trigonal La2O2Se (lanthanum oxyselenide) (P-3m1, trigonal), Hf dopant on a La site (Hf_{La}), 1-in-12 replacement by DFT-r2SCAN (remark: doubtful: it includes the strain energy of another functional's geometry) => substitution energy 2.37 eV